Ga1 O2 Ta1 (Cmcm); DFT (r2SCAN); ρ: 8.17 g/cm^3; energy relative to competing phases: 171 meV atom⁻¹; E_coh: 6.15 eV atom⁻¹; DOS at EF: 0.16 per eV per atom
Au1 Bi1 K1 Rb1 (P2₁/m); r2SCAN+rVV10; ρ: 6.09 g/cm^3; energy relative to competing phases: -5 meV atom⁻¹; E_coh: 2.50 eV atom⁻¹
HgBeSe2 (Pca21); r2SCAN+rVV10; ρ: 6.92 g/cm^3; energy relative to competing phases: 32 meV atom⁻¹; E_coh: 3.07 eV atom⁻¹
Bi1 Sc1 Te3 (C2/m); r2SCAN+rVV10; ρ: 6.47 g/cm^3; energy relative to competing phases: 31 meV atom⁻¹; E_coh: 3.68 eV atom⁻¹
Al1 Co1 O3 (Fddd), no spin; r2SCAN+U; ρ: 4.91 g/cm^3
Mo6AgC (P4mm); DFT (r2SCAN); ρ: 9.90 g/cm^3; energy relative to competing phases: 110 meV atom⁻¹; E_coh: 5.47 eV atom⁻¹; DOS at EF: 0.54 per eV per atom
SrIn2WTe6 (P1); DFT (r2SCAN); ρ: 6.07 g/cm^3; energy relative to competing phases: 29 meV atom⁻¹; E_coh: 3.47 eV atom⁻¹; DOS at EF: 0.11 per eV per atom
Mg1 N2 Sn1 (R-3m); r2SCAN+rVV10; ρ: 6.38 g/cm^3; E_coh: 4.24 eV atom⁻¹
ZnFeAl2Te6 (R-3m); r2SCAN+rVV10; ρ: 5.50 g/cm^3; energy relative to competing phases: 137 meV atom⁻¹; E_coh: 3.19 eV atom⁻¹; DOS at EF: 0.31 per eV per atom
C1 In1 (P-3); r2SCAN+rVV10; ρ: 5.97 g/cm^3; energy relative to competing phases: 30 meV atom⁻¹; E_coh: 5.15 eV atom⁻¹; DOS at EF: 0.22 per eV per atom
Mo1 Na1 O6 Si2 (C2/c); DFT (r2SCAN); ρ: 4.07 g/cm^3; energy relative to competing phases: 16 meV atom⁻¹; E_coh: 5.90 eV atom⁻¹
Zr2WSe7 (P1); r2SCAN+rVV10; ρ: 6.59 g/cm^3; energy relative to competing phases: 50 meV atom⁻¹; E_coh: 5.03 eV atom⁻¹
B2 La3 (P2₁/m); DFT (r2SCAN); ρ: 5.90 g/cm^3; E_coh: 5.10 eV atom⁻¹; DOS at EF: 0.56 per eV per atom
Bi2 O6 Zn1 Zr1 (Pc); r2SCAN+rVV10; ρ: 8.17 g/cm^3; energy relative to competing phases: 50 meV atom⁻¹; E_coh: 5.08 eV atom⁻¹
O4 Tc1 Zn2 (C222₁); DFT (r2SCAN); ρ: 6.35 g/cm^3; energy relative to competing phases: 19 meV atom⁻¹; E_coh: 4.57 eV atom⁻¹
Ge2 In2 Te5 (P1); r2SCAN+rVV10; ρ: 5.59 g/cm^3; energy relative to competing phases: 67 meV atom⁻¹; E_coh: 3.09 eV atom⁻¹
Al1 O5 Sc1 Ti1 (Cc); DFT (r2SCAN); ρ: 4.02 g/cm^3; energy relative to competing phases: 41 meV atom⁻¹; E_coh: 6.76 eV atom⁻¹
Ag2 Al1 B1 O4 (P2₁/c); DFT (r2SCAN); ρ: 5.76 g/cm^3; energy relative to competing phases: 68 meV atom⁻¹; E_coh: 5.23 eV atom⁻¹
S5 Sn3 (Cmcm); r2SCAN+rVV10; ρ: 4.72 g/cm^3; energy relative to competing phases: 70 meV atom⁻¹; E_coh: 3.67 eV atom⁻¹
Au4 Mo1 O4 (I4/mmm); DFT (r2SCAN); ρ: 9.91 g/cm^3; energy relative to competing phases: 269 meV atom⁻¹; E_coh: 4.09 eV atom⁻¹; DOS at EF: 0.22 per eV per atom
Cu1 S2 (Pnma); r2SCAN+rVV10; ρ: 4.27 g/cm^3; energy relative to competing phases: 35 meV atom⁻¹; E_coh: 3.61 eV atom⁻¹; DOS at EF: 0.42 per eV per atom; vs experiment: Cu1 S2 (pyrite type, Pa-3): density 4.24 g/cm³
Hf1 N3 Sn1 Y1 (Cm); r2SCAN+rVV10; ρ: 7.11 g/cm^3; energy relative to competing phases: 72 meV atom⁻¹; E_coh: 6.19 eV atom⁻¹; DOS at EF: 0.10 per eV per atom
low clinoenstatite MgSiO₃; r2SCAN+rVV10; ρ: 3.24 g/cm^3; energy relative to competing phases: -13 meV atom⁻¹; E_coh: 6.15 eV atom⁻¹; vs experiment: density 3.19 g/cm³ (clinoenstatite)
CuNiCoFeO4 (P21/m); r2SCAN+U; ρ: 5.71 g/cm^3; energy relative to competing phases: 43 meV atom⁻¹